{"formula": "Mn₃TiZrSi (213̄0)", "sg": "P6₃mc", "xc": "r²SCAN", "surface energy [J/m2]": 2.07}
{"formula": "Mo₂Cr₂Te₅", "sg": "P1̄", "xc": "r2SCAN+rVV10", "volume [Å³/atom]": 24.6}
{"formula": "Sr₂TeO₅", "sg": "C2/c", "xc": "r²SCAN", "density [g/cm³]": 5.36, "energy above competing phases [meV/atom]": 2, "cohesive energy [eV/atom]": 4.84}
{"formula": "Na₂Se₂O₇", "sg": "P1̄", "xc": "G0W0 from r2SCAN", "electrons' onset of fast impact ionisation by G0W0 [eV]": 13.4, "holes' onset of fast impact ionisation by G0W0 [eV]": 10.6, "lifetime of electrons 15 eV above the conduction bottom by G0W0 [fs]": 5.37, "calculated band gap by G0W0, as the ionisation rates use it [eV]": 7.10}
{"formula": "hexagonal InFeO₃", "sg": "P6₃/mmc", "xc": "r²SCAN", "gain of a spin spiral over the lowest collinear order [meV per magnetic atom]": 4.6, "twist of the spin spiral [° per nm]": 268, "period of the spin spiral [Å]": 13, "angle from collinear of the spiral's nearest spins that turn [°]": 89}
{"formula": "Nb₂FeMnLaCa₂BaO₁₂", "sg": "Cc", "xc": "r2SCANh", "calculated least direct gap [eV]": 1.92, "density [g/cm³]": 5.52, "energy above competing phases [meV/atom]": 31}
{"formula": "CoSrGe", "sg": "I4₁md", "xc": "r²SCAN", "lead of the best altermagnetic order over the best other [meV per magnetic atom]": -91.6}
{"formula": "Co₂FeMn (210)", "sg": "Fm3̄m", "xc": "r²SCAN", "surface energy [J/m2]": 2.68}
{"formula": "V₂ZrO₅", "sg": "Cmcm", "xc": "r2SCAN+U+rVV10", "density [g/cm³]": 4.61, "energy above competing phases [meV/atom]": 67}
{"formula": "NbFeCuO₆", "sg": "Pmmm", "xc": "r2SCAN+U", "energy of formation [eV/atom]": -1.63}
{"formula": "AlSiO₅B", "sg": "Pca2₁", "xc": "r2SCAN+rVV10", "density [g/cm³]": 2.91, "cohesive energy [eV/atom]": 6.61}
{"formula": "RuAu₂Te₃", "sg": "C2/c", "xc": "r2SCAN+rVV10", "net moment [μB/atom]": 0.00}
{"formula": "ZnMnO2", "sg": "I-42m", "xc": "r2SCAN+U, by a search for non-collinear orders", "net moment with spins free to turn [μB per formula unit]": 0.65}
{"formula": "VNbCa₂O₆", "sg": "P2₁/c", "xc": "r2SCAN+U", "density [g/cm³]": 4.57, "energy above competing phases [meV/atom]": -28}
{"formula": "ordered In₂.₅Al₀.₅O₂", "sg": "R3̄m", "xc": "r²SCAN", "energy of formation [eV/atom]": -1.56}
{"formula": "Ga₃Li₃Ge₂Si", "sg": "P4̄m2", "xc": "r²SCAN", "net moment [μB/atom]": 0.00}
{"formula": "GaCr₂N MAX phase (101̄0)", "xc": "r²SCAN", "work function [eV]": 4.15}
{"formula": "Ir₂SrO₅", "sg": "C2/m", "xc": "r²SCAN", "remark": "the magnetic order is undecided", "largest atomic moment [μB]": 0.39, "magnetisation [T]": 0.06, "size of the spin polarisation at Fermi level [%]": 5, "lead of parallel spins over the best other order [meV per magnetic atom]": -8}
{"formula": "RhAlGaFeO₆", "sg": "R3", "xc": "r2SCAN+U", "density [g/cm³]": 5.97, "energy above competing phases [meV/atom]": 53}
{"formula": "IrRu₂O₇", "sg": "Pnma", "xc": "r2SCAN+rVV10", "calculated band gap [eV]": 0.00}
{"formula": "Mo₃SnSiN₅", "sg": "P1", "xc": "r2SCAN+rVV10", "calculated band gap [eV]": 0.00}
{"formula": "Al₂GaCo", "sg": "P3̄m1", "case": "spin-restricted", "xc": "r²SCAN", "energy of formation [eV/atom]": -0.25}
{"formula": "PdNbS₃", "sg": "P2/m", "xc": "r2SCAN+rVV10", "remark": "the magnetic order is undecided", "net moment [μB/atom]": 0.02}
{"formula": "NiSr₂O₄", "sg": "R32", "xc": "r2SCAN+U", "volume [Å³/atom]": 13.6}